When K₂Zn₂O₃ (P2₁/c) is calculated with r2SCAN meta-GGA, the density is 4.11 g/cm³, the energy above competing phases is 1 meV/atom and the cohesive energy is 3.41 eV/atom.
When ScAl₂ (Cmmm) is calculated with r2SCAN meta-GGA, the density is 3.04 g/cm³, the energy above competing phases is 72 meV/atom, the cohesive energy is 4.20 eV/atom and the states at Fermi level is 0.46 per eV per atom. In the lab, ScAl2 (Fd-3m) shows a density of 3.017 g/cm³ (X-ray density).
We ran r2SCAN meta-GGA on Hf₃NiGe₃ (C2/m) and found that its density is 11.43 g/cm³, its energy above competing phases is 17 meV/atom, its cohesive energy is 5.78 eV/atom and its states at Fermi level is 0.42 per eV per atom.
When LiMg₆GaO₈ (P4/mmm) is calculated with r2SCAN meta-GGA, the density is 3.96 g/cm³, the energy above competing phases is 44 meV/atom and the cohesive energy is 5.08 eV/atom.
When SrCa7Zr12O32 (Cm) is calculated with r2SCAN meta-GGA, the density is 4.37 g/cm³, the energy above competing phases is 62 meV/atom and the cohesive energy is 6.94 eV/atom.
We ran r2SCANh on VAl₃₅As₁₈P₁₈ (Pm) and found that its density is 3.10 g/cm³ and its energy above competing phases is 26 meV/atom.
We ran r2SCAN+rVV10 on BiTeS (P2₁/c) and found that its density is 6.81 g/cm³, its energy above competing phases is 129 meV/atom and its cohesive energy is 2.91 eV/atom.
We ran HSE06 hybrid DFT on Sc₁₂Al₁₁SbN₂₄ (P1) (spin polarisation off) and found that its density is 3.63 g/cm³.
When Cu₈Ga₇VO₁₆ (C2/m) is calculated with r2SCANh, the density is 6.21 g/cm³ and the energy above competing phases is 6 meV/atom.
When BaAg₂SnS₄ (I222) is calculated with r2SCAN+rVV10, the density is 5.04 g/cm³, the energy above competing phases is -31 meV/atom and the cohesive energy is 3.97 eV/atom. When BaAg2SnS4 (I222) is measured, the density is 4.99 g/cm³ (orthorhombic, single crystal, X-ray density).
We ran r2SCAN+rVV10 on Ta₅W₂ (R3̄m) and found that its density is 17.57 g/cm³, its energy above competing phases is 5 meV/atom, its cohesive energy is 8.42 eV/atom and its states at Fermi level is 0.93 per eV per atom.
When YNiAl (P6̄2m) is calculated with r2SCAN meta-GGA, the density is 5.35 g/cm³, the energy above competing phases is 8 meV/atom, the cohesive energy is 4.71 eV/atom and the states at Fermi level is 0.78 per eV per atom.
When Sc3Cu2Ag (P4/mmm) is calculated with r2SCAN+rVV10, the density is 5.78 g/cm³, the energy above competing phases is 2 meV/atom, the cohesive energy is 4.27 eV/atom and the states at Fermi level is 0.65 per eV per atom.
We ran r2SCAN meta-GGA on V₂Mo₁₃ (P1̄) and found that its density is 9.75 g/cm³, its energy above competing phases is 1 meV/atom, its cohesive energy is 5.55 eV/atom and its states at Fermi level is 0.47 per eV per atom.
When Hf2Rh (I4/mmm) is calculated with r2SCAN meta-GGA, the density is 13.76 g/cm³, the energy above competing phases is -9 meV/atom, the cohesive energy is 6.75 eV/atom and the states at Fermi level is 0.68 per eV per atom.
When 2H-tungsten disulphide (P6₃/mmc) is calculated with rev-vdW-DF2, the density is 7.61 g/cm³ and the energy above competing phases is -893 meV/atom. As measured, WS2 (P63/mmc) has a density of 7.6 g/cm³.
When MgHg₃Te₄ (P4̄3m) is calculated with SCAN, the density is 6.93 g/cm³ and the states at Fermi level is 0.00 per eV per atom.
We ran r2SCAN+U+rVV10 on Si2Te (Cmcm) and found that its density is 3.93 g/cm³, its energy above competing phases is 53 meV/atom and its states at Fermi level is 0.08 per eV per atom.
We ran r2SCAN meta-GGA on LiFeP (P4/nmm) and found that its density is 3.71 g/cm³, its energy above competing phases is -35 meV/atom, its cohesive energy is 3.81 eV/atom and its states at Fermi level is 0.11 per eV per atom.
We ran r2SCAN+D3 on HoTe3 (Cmcm) and found that its density is 7.71 g/cm³, its energy above competing phases is -19 meV/atom and its states at Fermi level is 0.19 per eV per atom.
We ran r2SCAN+U+rVV10 on Mg₃Cr₈SbF₄₈ (P1̄) and found that its density is 3.50 g/cm³, its energy above competing phases is 42 meV/atom and its states at Fermi level is 0.44 per eV per atom.
We ran r2SCAN meta-GGA on Be₂GeSiAs₄ (I4̄) and found that its density is 4.48 g/cm³, its energy above competing phases is 0 meV/atom and its cohesive energy is 3.71 eV/atom.
We ran r2SCAN meta-GGA on LiGa (Fd-3m) and found that its density is 4.33 g/cm³, its cohesive energy is 2.57 eV/atom and its states at Fermi level is 0.084 per eV per atom.
When perovskite neodymium manganite is calculated with r2SCAN+U, the density is 6.80 g/cm³ and the energy above competing phases is -59 meV/atom.